NbWNi6 (Pmm2), (001) surface
functional: PET-MAD
adsorption energy of intact H2S from a machine-learned potential, with geometries optimized by the same potential: -0.95 eV

orthorhombic NiGe (011) surface (No. 62)
functional: PET-MAD
adsorption energy of intact H2S from a machine-learned potential, with geometries optimized by the same potential: -0.52 eV

Sc2Pt3Si5 (Ibam), (101) surface
functional: PET-MAD
adsorption energy of intact H2S from a machine-learned potential, with geometries optimized by the same potential: -0.77 eV

AgHgSe (C2/m), (201) surface
functional: PET-MAD
adsorption energy of intact H2S from a machine-learned potential, with geometries optimized by the same potential: -0.40 eV